Simulation summary

* Mg2SiO4 (Fd-3m), Br substituting for O, 1 in 32: r²SCAN-L total spin magnetic moment of the cell 1 μB, largest local spin magnetic moment μ_spin 0.226 μB
* Pt3Pd (P6_3/mmc, No. 194): HSE06 (remark: doubtful: it includes the strain energy of another functional's geometry) E_f 0.03 eV atom⁻¹